Calculations on Li on Ga's site next to Zn on Ga's site in wurtzite GaN (space group P63mc) (net spin 2 μB at charge +1 and 1 μB at charge 0) with DFT-HSE06 (remark: such barriers missed their lab check, and real ones can be far lower) yield a classical activation energy for electron capture at charge +1, from the CC diagram of 0.69 eV.
With optB86b-vdW on r2SCAN geometries, we obtain for Os solute in cubic Al₃Sc (space group Pm-3m, no. 221) (rich limits set by the pure elements or spontaneous vacancies, ignoring other compounds) (remark: the same calculation in r2SCAN missed its lab check) an equilibrium activation energy for diffusion by the Al vacancy mechanism, relative to its most stable site (Al-rich limit) of 3.65 eV and an activation energy for Al-vacancy-mediated diffusion at equilibrium under Sc-rich conditions, referenced to the most stable site of 3.01 eV.
With DFT-r2SCAN, we obtain for interstitial H near the interface of amorphous Al2O3 on ZnO(11-20) (0.8 Å into the ZnO from interface 1, bonded to 1 O at charge +1, bonded to 2 Zn at charge -1) (remark: one site in one model; one charge is only metastable; not converged with the cell's size; its depth differs with its charge; the same calculation in HSE06 missed its lab check) a trap energy E_T − E_V for the +1/0 transition, with respect to the ZnO valence band of 3.93 eV and a trap energy E_T − E_V for the +1/-1 transition, with respect to the ZnO valence band of 2.20 eV.
With r2SCAN+rVV10, we obtain for a Mg atom (bonded to 6 C, and to 2 O of the surface) of intact adsorbed MgCp2 on amorphous SiO₂ with a surface OH density of 4.1 nm⁻² (coverage 0.69 per nm²) (remark: one small patch, and a learned potential made the glass; the surface is metastable, as it has a lower form; partly dissociated, with a bond stretched by over 18%) a height along the surface normal, measured from the adsorbate-free slab's topmost heavy atom of 0.0 angstrom.